fluorinated m-HfO2(-111) at a coverage of 18.3 F atoms nm⁻², Hf atom (bonded to 4 N, and to F of the surface) of intact adsorbed Hf(NEtMe)4, surface coverage 0.76 nm⁻² / PBEsol ΔSCF on r²SCAN+rVV10 geometries (remark: its lab check passed, but had no case like this; the surface is metastable, as it has a lower form; a bond of the surface opens; less sure for a transition metal in a compound) / Hf 4f7/2 chemical shift referenced to the substrate's own Hf 4f7/2 line -2.03 eV